Simulation summary

| Compound | System | Theory | Ground-state q<sub>Bader</sub>(Mg) [e] | Change in Mg Bader charge relative to the perfect crystal [e] |
|---|---|---|---|---|
| rock-salt MgO | magnesium-site boron adjacent to the oxygen vacancy, charge +3, atom: Mg with 5 O at 1.96 to 2.18 Å, 2.3 Å from the defect | DFT (r2SCAN) | 1.65 | -0.02 |